Calculated properties

Q: What does HSE06 hybrid DFT give for SrNdAgSe2S (Cmcm) (remark: 4f levels left out)?
A: The calculated least direct gap is 2.51 eV.

Q: What does HSE06 hybrid DFT give for C₄H₆NiS₆ (P2₁/c)?
A: The calculated least direct gap is 1.95 eV and the calculated band gap with spin-orbit coupling is 1.94 eV.